Sr2Ta2O7 [Fd-3m, #227] by r²SCAN => field gradient Vzz (Sr) -22.5 ×10²¹ V/m², field gradient's asymmetry (Sr) 0.00, quadrupole coupling size (Sr) 166 MHz, highest NQR line (Sr) 27.6 MHz, field gradient Vzz (Ta) -3.47 ×10²¹ V/m², field gradient's asymmetry (Ta) 0.00